Simulation summary

We ran PBEsol+DMFT on L12 Ni3Fe (Pm-3m) and found that its largest lasting moment of a d shell in the paramagnet is 2.527 μB and its largest instantaneous moment of a d shell is 2.749 μB.
We ran HSE06 on InSiTe3 (P-31m, trigonal) and found that its theoretical widest gap near the Fermi level is 0.937 eV and its theoretical gap between filled and empty levels is 0.937 eV.
When sodium-site mercury (Hg_Na) (7-fold site) in sodium hexafluorovanadate(III) (Na3VF6) (P2_1/c, monoclinic) (with 8.33% mercury) is calculated with PBEsol, the net spin moment of the cell is 7 μB and the largest spin moment on one atom is 1.421 μB.
When YbPt5 (P6/mmm, hexagonal) is calculated with LAK (remark: doubtful: it includes the strain energy of another functional's geometry), the formation energy is -0.68 eV per atom.
When Co2Sn3 (P6_3/mmc, hexagonal) is calculated with SevenNet-l3i5 (machine-learned potential), the volume is 19.0 Å³ per atom.
When yttrium-site zirconium (ZrY) in YTlSeTe (R3m, rhombohedral) (on 1 of 7 sublattice sites) is calculated with r2SCAN, the net spin moment of the cell is 1 μB and the largest spin moment on one atom is 0.532 μB.
When RbBe4As2P (C2/m) is calculated with PET-MAD-S 1.6 (machine-learned potential), the energy of mixing from RbBe4P3 and RbBe4As3 in the R-3m structure is 0.619 meV/atom.
We ran HISS+SOC on the (010) surface of SrTeO4 (P2/c) (12.1 Å film) (remark: doubtful: it includes the strain energy of another functional's geometry) and found that its surface energy is 0.45 J/m².